Simulation summary

Q: What does GGA-PBEsol give for spinel Al₂MgSe₄?
A: The energy of formation is -0.96 eV/atom.

Task: estimate the RPA@r2SCAN result for Ag2InSnSb2 (R3m) (remark: doubtful: it includes the strain energy of another functional's geometry).
Answer: energy of formation 0.12 eV/atom